First-principles data

* Ga$_{2}$Pt$_{2}$ScBa [P$\bar{3}$m1]: r2SCAN meta-GGA states at Fermi level with spin-orbit coupling 0.47 per eV per atom
* Ag6HfF12 [R-3]: r2SCAN meta-GGA states at Fermi level with spin-orbit coupling 0.45 per eV per atom
* Ba6PdPt2Au [R3]: r2SCAN meta-GGA states at Fermi level with spin-orbit coupling 0.63 per eV per atom
* ReThI [R$\bar{3}$m]: r2SCAN+rVV10 states at Fermi level with spin-orbit coupling 0.48 per eV per atom
* NaTeBr4 [Cccm]: r2SCAN+rVV10 states at Fermi level with spin-orbit coupling 0.13 per eV per atom
* Sr2Pt3Sn [R-3m]: r2SCAN meta-GGA states at Fermi level with spin-orbit coupling 0.56 per eV per atom
* SnNi$_{2}$Sr [R$\bar{3}$m]: r2SCAN meta-GGA states at Fermi level with spin-orbit coupling 0.56 per eV per atom
* AuPd$_{4}$Cr [Pmmm]: r2SCAN meta-GGA states at Fermi level with spin-orbit coupling 1.00 per eV per atom
* Rb$_{2}$FrAs [Cmcm]: r2SCAN+rVV10 states at Fermi level with spin-orbit coupling 0.10 per eV per atom
* TaW4Mo [P-3m1]: r2SCAN meta-GGA states at Fermi level with spin-orbit coupling 0.36 per eV per atom
* AlAu$_{2}$Ca [R$\bar{3}$m]: r2SCAN meta-GGA states at Fermi level with spin-orbit coupling 0.43 per eV per atom
* KGaGeTe3 [Cmcm]: r2SCAN+rVV10 states at Fermi level with spin-orbit coupling 0.02 per eV per atom
* CuIr$_{6}$Ru [P4/mmm]: r2SCAN meta-GGA states at Fermi level with spin-orbit coupling 1.01 per eV per atom, cohesive energy with spin-orbit coupling 6.01 eV/atom
* SnGa$_{4}$Zn [P6/mmm]: r2SCAN meta-GGA states at Fermi level with spin-orbit coupling 0.42 per eV per atom
* PtRh$_{12}$Fe$_{3}$ [P4/mmm]: r2SCAN meta-GGA states at Fermi level with spin-orbit coupling 1.00 per eV per atom, cohesive energy with spin-orbit coupling 5.21 eV/atom
* SnPt$_{2}$La$_{5}$ [I4/mcm]: r2SCAN meta-GGA states at Fermi level with spin-orbit coupling 0.81 per eV per atom